Simulation summary

When an Rh atom dissolved interstitially in amorphous TiO₂ (charge +1, mean over cells) is calculated with PBEsol on r²SCAN geometries (remark: not checked against measurements; a learned potential made the glass), the barrier to migrate 10 Å from its lowest site is 2.05 eV.

When the aqueous conversion of [Ba(H2SiO4)(H2O)8] (distorted capped square antiprismatic, singlet, ligand bound by 1 O, protonated at O ×2) to [Ba(H3SiO4)(OH)(H2O)6] (dodecahedral, singlet, ligand bound by 1 O, protonated at O ×3) (balanced by liquid water; ligand, in any protonation state: silicate) is calculated with r²SCAN-D4/SMD//B3LYP-D4 with no outer waters (remark: not checked against measurements), the standard Gibbs energy change at 25 °C is 0.7 kJ/mol.

We ran PBE0-D3(BJ)//ωB97X-D3(BJ) on the abstraction reaction Nb(CH₃)₃Cl₂ + O → Nb(CH₂)(CH₃)₂Cl₂ + OH in the gas phase (remark: the same calculation in ωB97M-V missed its lab check on activation energies) and found that its activation enthalpy at 298 K (from separated reactants, triplet path) is -2.4 kJ/mol.

We ran LAK on r²SCAN geometries on a Zn atom (bonded to 4 O at 1.90 to 2.34 Å) in amorphous ternary oxide containing gallium and zinc in a mole ratio of 1 to 5 (defect-free, quenched sample 4) (remark: such values missed their lab check; a learned potential made the glass) and found that its quadrupole coupling C_Q of ⁶⁷Zn is 23.2 MHz.

We ran DLPNO-CCSD(T)/CBS//B3LYP-D4 plus ωB97M-V/SMD solvation on the reaction of H₃O⁺(aq) with the low-k SiOCH model cluster Si(CH₃)₃-OH that hydrolyzes the Si–O bond (3 further explicit waters, etchant at 1 mol/L, direct path with no adduct) (remark: this method missed its lab check; a lower path may exist; probably too high, as the hydronium must stay beside the bond) and found that its Gibbs energy barrier at 25 °C (largest rise from the reactants or any minimum reached first) is 71.1 kJ/mol and its log10 of the Eyring rate per bond in s⁻¹ (25 °C, 1 mol/L of etchant) is 0.3.

We ran DFT-HSE06 on Zn replacing Al neighboring Ge replacing Al (Zn_Al–Ge_Al) in α-Al₂O₃ (space group R3̄c, no. 167) (in its lowest form at each charge) (remark: not checked against measurements) and found that its relaxation volume (charge +1, Fermi level at the valence band top) is 5.9 Å³ and its relaxation volume (charge +1, Fermi level at the conduction band bottom) is 14.1 Å³.

When an O atom (in C4H12NO3Si; bonded to 2 O; accepting an H bond from O) of the adsorbed product of the step O-SiH2(NHtBu)* + O3 → O-SiH(NHtBu)(OOOH)* (earlier: SiH2(NHtBu)2 binds at O-H and loses NHtBu as tBuNH2) on (101) surface of α-cristobalite SiO₂ with a single-silanol density of 4.9 nm⁻² (coverage 0.61 per nm²) is calculated with r²SCAN ΔSCF on r²SCAN+rVV10 geometries (remark: its lab check passed, but had no case like this; the product may have lower forms), the initial-state part of the O 1s shift (relative to the substrate's own line) is 3.31 eV.

When a Mg-site vacancy neighboring Ga replacing Mg (V_Mg–Ga_Mg) in rock-salt MgO (charge 0, spin 1/2, about Cs symmetry, nucleus: O with 5 Mg at 2.13 to 2.23 Å, with the most spin) is calculated with DFT-HSE06 (remark: HSE06, which gave the structure, may spread the hole too far), the principal ¹⁷O hyperfine value (smallest in size) is 68.3 MHz, the principal ¹⁷O hyperfine value (middle in size) is 68.3 MHz, the principal ¹⁷O hyperfine value (largest in size) is -278 MHz and the core-polarization part of the isotropic ¹⁷O hyperfine coupling is 97.0 MHz.

We ran ωB97M-V//r²SCAN+rVV10 on the reaction O-H* + Ni(iPr-amd)2 → O-Ni(iPr-amd)* + HiPr-amd (first ligand exchange; iPr-amd = N,N'-diisopropylacetamidinato) on monoclinic HfO₂(1̄11) with hydroxyl coverages of 2.3 OH/nm² (terminal) and 2.3 OH/nm² (bridging) (1.31 nm² cell) (remark: not checked against measurements) and found that its reaction energy (from the separated reactants to the separated products) is -1.31 eV, its reaction energy (from the separated reactants to the separated products, at the best site found) is -1.48 eV, its reaction energy (from the separated reactants to the adsorbed products, before desorption) is -1.93 eV and its desorption energy of the gaseous product is 0.61 eV.

We ran DFT-r2SCAN on an O atom (bonded to 2 In, 1 Ga and 1 Zn; 2.64 Å from the defect) at interstitial H (charge +1; as a hydroxyl; nearest metals In at 2.7 Å, Zn at 2.9 Å, In at 3.0 Å, Zn at 3.0 Å and In at 3.0 Å) in amorphous oxide with a metal composition of In:Ga:Zn = 2:2:1 (remark: such values missed their lab check; a learned potential made the glass; includes a lasting rearrangement of the glass; the sign means little, as η is near 1) and found that its quadrupole coupling C_Q of ¹⁷O is 2.00 MHz and its field-gradient asymmetry η is 0.90.

When a shorted capacitor of wurtzite Al0.67Sc0.33N (0001) on Pt(111) and under W-ended WN(0001) (8 cation planes thick, ordered alloy with zigzag chains of the rarer cation, fcc Pt and NiAs-type WN strained to fit the film, abrupt single-domain model, polarized away from the top interface) is calculated with LDA on r²SCAN+rVV10 geometries (remark: the same calculation in HSE06 missed its lab check), the electron barrier (interface that the polarization points away from) is 0.53 eV, the electron barrier (interface that the polarization points toward) is 1.86 eV, the hole barrier (interface that the polarization points away from) is 2.35 eV and the hole barrier (interface that the polarization points toward) is 1.01 eV.

When the ligand transfer F* + Al(CH3)2(OCH3) → OCH3* + AlF(CH3)2, which hands OCH3 to a top La atom (originally bonded to 9 F) on LaF₃(0001) surface (1.33 nm² cell) is calculated with ωB97M-V//r²SCAN+rVV10 (remark: not checked against measurements; other bonds change too), the reaction energy (from the separated reactants to the separated products) is -0.07 eV, the reaction energy (from the separated reactants to the adsorbed products, before desorption) is -2.06 eV and the desorption energy of the gaseous product is 1.99 eV.

When Pd₂Si (space group P6̄2m, no. 189) (Fe2P-type structure, in tension along [10-10], other stresses relaxed) is calculated with DFT-r2SCAN, the volume change (at 1% tensile strain) is 0.1 % and the volume change (at 2.5% tensile strain) is 0.4 %.

When Hf replacing Al (Hf_Al) in GaAl₃P₄ (space group P4̄3m, no. 215) (an ordered alloy) is calculated with DFT-HSE06, the distance from the Hf atom to its nearest neighbour, P (charge +1) is 2.51 Å, the displacement of the Hf atom from the lattice site (charge +1) is 0.01 Å, the distance from the Hf atom to its nearest neighbour, P (charge 0) is 2.52 Å and the displacement of the Hf atom from the lattice site (charge 0) is 0.01 Å.

We ran LAK on r²SCAN geometries on an O atom (bonded to 2 In and 2 Zn at 1.91 to 2.28 Å) in amorphous In-Ga-Zn oxide (In:Ga:Zn = 3:2:1) (defect-free, quenched sample 5) (remark: such values missed their lab check; a learned potential made the glass) and found that its quadrupole coupling C_Q of ¹⁷O is 2.80 MHz.

When an O atom (bonded to 1 In, 1 Ga and 1 Zn; 3.30 Å from the defect) at an O vacancy (charge +2; the missing O was bonded to 1 Ga and 3 Zn; nearest metals Zn at 2.3 Å, Zn at 2.4 Å, Zn at 2.6 Å, Ga at 3.0 Å and Zn at 3.4 Å) in amorphous oxide with a metal composition of In:Ga:Zn = 2:1:3 is calculated with DFT-r2SCAN (remark: such values missed their lab check; a learned potential made the glass), the quadrupole coupling C_Q of ¹⁷O is 5.71 MHz and the field-gradient asymmetry η is 0.53.

When HCO* scission to CO* + H* on Si-terminated ZrSi₂ (021) (axis convention c < a < b) is calculated with harmonic transition-state theory on RPBE//rev-vdW-DF2, the log10 of the forward rate constant in s⁻¹ (200 °C) is 2.9, the log10 of the forward rate constant in s⁻¹ (300 °C) is 4.7, the log10 of the forward rate constant in s⁻¹ (400 °C) is 5.9 and the log10 of the backward rate constant in s⁻¹ (300 °C, per site at unit coverages) is 1.3.

We ran rev-vdW-DF2 on the band of the N-H stretch of weakly hydrogen-bonded NH2 bonded to Hf and Si (the lower in wavenumber of 2 such; one mode per cell) at the reacting site after the step N-H* + HfBr4 → N-HfBr3* + HBr on β-Si₃N₄(0001) with NH₂ and NH coverages of 6.0 and 6.0 nm⁻² (1.5 nm² cell) (remark: such values missed their lab check in r2SCAN+rVV10; the product may have lower forms) and found that its harmonic wavenumber is 3200 cm-1.

When one impact of a neutral 25 eV Ar atom on 1L-WS₂ (incident along the normal, aimed at a point 0.1 Å from the highest W atom, on a line that passes 1.77 Å from S at the top and 1.80 Å from S at the top, slab at 0 K, depths below the host's highest atom, negative above it) is calculated with r²SCAN molecular dynamics (remark: one trajectory, not a mean), the distance from the projectile to its nearest atom (at 1.2 fs) is 3.72 Å, the distance from the projectile to its nearest atom (at 7.1 fs) is 3.16 Å, the distance from the projectile to its nearest atom (at 13.1 fs) is 2.65 Å, the distance from the projectile to its nearest atom (at 19.4 fs) is 2.24 Å, the distance from the projectile to its nearest atom (at 27.1 fs) is 2.04 Å and the distance from the projectile to its nearest atom (at 38.6 fs) is 1.85 Å.

We ran LAK on r²SCAN geometries on an O atom (bonded to 4 Zn; 3.11 Å from the defect) at an O vacancy (charge +2; the missing O was bonded to 2 In and 2 Zn; nearest metals Zn at 1.7 Å, In at 2.2 Å, In at 2.3 Å, Zn at 2.9 Å and Zn at 3.2 Å) in amorphous In-Zn oxide (In:Zn = 1:2) (remark: such values missed their lab check; a learned potential made the glass) and found that its quadrupole coupling C_Q of ¹⁷O is 2.22 MHz.

We ran rev-vdW-DF2 on one W atom filling a single Al vacancy in the top atomic layer of the Al-terminated (100) facet of NiAl (remark: this method missed its lab check on pure metals; the clean slab may be magnetic) and found that its substitution energy (W taken from solid W, Al returned to solid Al) is 2.71 eV.

We ran harmonic transition-state theory on r²SCAN+rVV10//rev-vdW-DF2 on the reaction Ru(CH3)Cp(CO)2* → Ru(cyclo[CCHCHCHCH])(CH3)(CO)2* + H* on Ru(0001) (remark: the same calculation in rev-vdW-DF2 missed its lab check on barriers; a ligand is bound by another atom than usual; an adsorbate's ring lies on the surface, and has nearly left its metal; it probably has a faster way to split) and found that its log10 of the backward rate constant in s⁻¹ (300 °C, per site at unit coverages) is -3.7.

When the gas-phase dissociation CrCp(CO)(NO) → CrCp(NO) + CO is calculated with r²SCAN-D4//ωB97X-D3(BJ) (remark: not checked against measurements; a ground state's spin is unsure), the bond dissociation energy at 0 K is 1.71 eV.

When a Ga atom (bonded to 3 O; to 4 O without the defect; 2.86 Å from the defect) at interstitial H (charge -1; as a hydroxyl; nearest metals Zn at 2.5 Å, Zn at 2.5 Å, Ga at 2.6 Å, Ga at 2.6 Å and Ga at 2.9 Å) in amorphous oxide with a metal composition of In:Ga:Zn = 1:2:1 is calculated with DFT-r2SCAN (remark: such values missed their lab check; a learned potential made the glass; metals trap two of the electrons, and in HSE06 such forms are almost never as stable as charge +1; includes a lasting rearrangement of the glass; the sign means little, as η is near 1), the quadrupole coupling C_Q of ⁷¹Ga is -16.2 MHz and the field-gradient asymmetry η is 0.90.

We ran PBEsol on r²SCAN geometries on an P atom dissolved interstitially in amorphous Mo₂C (relaxed from the largest voids, mean over sites) (remark: not checked against measurements; a learned potential made the glass) and found that its solution energy (against bulk P) is -0.53 eV.

We ran DFT-r2SCAN on NbAl₃ (space group I4/mmm, no. 139) (D022 structure, under a constant hydrostatic pressure of 8 GPa, in tension along [001], other stresses relaxed, stress and strain counted from the hydrostatic state) (remark: past the first instability in r2SCAN) and found that its strain enthalpy (at 20% tensile strain) is 436.2 meV/atom, its strain enthalpy (at 22.5% tensile strain) is 525.7 meV/atom, its strain enthalpy (at 25% tensile strain) is 617.2 meV/atom, its strain enthalpy (at 27.5% tensile strain) is 709.5 meV/atom, its strain enthalpy (at 30% tensile strain) is 801.5 meV/atom and its strain enthalpy (at 32.5% tensile strain) is 892.3 meV/atom.

We ran r²SCAN ΔSCF on r²SCAN+rVV10 geometries on a C atom (in C2H6AlO; bonded to 3 H and C) of the adsorbed product of the step O-AlEt2* + H2O → O-AlEt(OH)* + C2H6 (earlier: AlEt3 monomer binds at O-H and loses Et as C2H6) on am-Ta₂O₅ with a surface OH concentration of 4.7 per nm² (coverage 0.79 per nm²) (remark: its lab check passed, but had no case like this; one small patch, and a learned potential made the glass; the surface is metastable, as it has a lower form; the product may have lower forms) and found that its core-level C 1s binding energy (from the vacuum level of the adsorbate-free surface, calibrated to one measured line) is 289.10 eV.

When layered hexagonal AlN co-doped with 8.33 cat% Sr and 8.33 cat% Ti, held flat (stress-free, one quasi-random Al40Sr4Ti4N48 cell) is calculated with DFT-PBEsol (remark: not checked against measurements), the lattice constant a is 3.390 Å and the lattice constant c is 4.292 Å.

We ran DFT (LDA) on yttrium and hydrogen co-doped monoclinic ZrO₂ (P21/c) with cation-site and anion-site dopant fractions of 3.12% and 1.56% respectively (stress-free, one quasi-random Zr31YO63H cell) (remark: not checked against measurements) and found that its energy relative to the polar Pca21 phase is -36.3 meV per formula unit.

We ran rev-vdW-DF2//r²SCAN+rVV10 on the reaction InCH3(g) → InCH3* (adsorption of a growth species) on unpassivated clean InAs(110) surface (1.57 nm² cell) (remark: not checked against measurements) and found that its adsorption energy (negative if bound) is -1.52 eV.

When Ag replacing Zn (Ag_Zn) in ZnInGaO₄ (space group R3m, no. 160) (ordered model, charge +1, no free-carrier scattering, 1e20 defects/cm³, averaged over directions) is calculated with r²SCAN + T-matrix and Boltzmann transport (remark: this method missed its lab check on dopants that give free carriers; the defect's scattering is probably a little low; the real, disordered material conducts heat much less well), the lattice thermal conductivity at 300 K (free paths limited by boundaries to 20 nm) is 4.85 W/(m K), the lattice thermal conductivity at 300 K (free paths limited by boundaries to 100 nm) is 7.86 W/(m K) and the lattice thermal conductivity at 300 K (free paths limited by boundaries to 1000 nm) is 12.6 W/(m K).

When w-GaN:In with In at 8.33% of cation sites ((0001) film at -1% biaxial strain, one quasi-random Ga44In4N48 cell, uniform polarization reversal through the layered hexagonal structure) is calculated with DFT-r2SCAN (remark: the same calculation in r2SCAN+rVV10 missed its lab check; real films switch at far lower fields), the intrinsic coercive field from the path's steepest slope (forward) is 47.2 MV/cm and the intrinsic coercive field from the path's steepest slope (backward) is 47.2 MV/cm.